Simulation summary

## delafossite CuLaO2 (No. 166)
r²SCAN results
K/μ: 3.96
longitudinal wave velocity: 5.18 km s⁻¹
transverse acoustic velocity: 2.25 km s⁻¹
average elastic wave velocity v_m: 2.54 km s⁻¹
Debye temp.: 288 K
minimum lattice thermal conductivity: 0.78 W/(m K)

## Sn3Bi (Immm)
r²SCAN+rVV10 results
bandwidth of hyperbolic dispersion: 0.00 eV
average interband ε₂ between 800 and 2500 nm: 57

## F8HgLaRb2 (No. 2)
r²SCAN results
opposite-spin valence band edge below the VBM: 0.29 eV
onset of opposite-spin states above the bottom of the conduction band: 3.68 eV

## PtSiTa (No. 189)
r²SCAN results
C_abs/V of a small sphere in water (400–700 nm): 12 μm²/μm³
C_abs/V of a small sphere in water (700–1350 nm): 4.6 μm²/μm³